DFT results

Formula & Space group & Method & Remark & Result \\
\hline
SrNi3Rh4O12 & No. 204 & r2SCAN+U & - & Sr 4d contribution to N(EF) in states per eV per Sr atom 0.023; Ni 3d contribution to N(EF) in states per eV per Ni atom 0.22; Rh 4d contribution to N(EF) in states per eV per Rh atom 0.73; O 2p contribution to N(EF) in states per eV per O atom 0.28 \\
SrInBi & No. 156 & r2SCAN+rVV10 shifted to the HSE06 gap & - & computed absorption onset energy minus bandgap 0.39 eV; optical absorption edge at 10 μm⁻¹ (direct transitions only) 0.74 eV; 589 nm absorption coefficient due to k-conserving transitions 44 per μm; ideal solar cell efficiency for a 0.5 μm thick absorber with direct absorption only 3.2 % \\
Li4PdCrO6 & No. 5 & r2SCAN & - & computed bandgap 0.43 eV \\
Ti2MnGe2 & No. 127 & r2SCAN & metallic, and in good metals electrons carry most of the heat & B/G 1.44; longitudinal sound velocity 6.11 km/s; sound velocity vT (shear mode) 3.67 km/s; Debye-averaged speed of sound 4.06 km/s; Debye temperature θD 484 K; κ_min 1.2 W m-1 K-1 \\
Cu2AuZn2 & No. 12 & r2SCAN & - & ⟨V_Bader⟩(Cu) 12.2 Å³; ⟨V_Bader⟩(Au) 19.5 Å³; ⟨V_Bader⟩(Zn) 11.9 Å³ \\
Sr2Cu3Ga2 & No. 12 & r2SCAN & - & ΔEf -0.22 eV/atom \\
CaZrAu2Ga2 & No. 187 & r2SCAN & - & ε1 at 633 nm 6.9; imaginary permittivity ε″ at 633 nm 19 \\
NbFeAl & Amm2 & r2SCAN + spin-orbit coupling & - & spin magnetization 0.26 T \\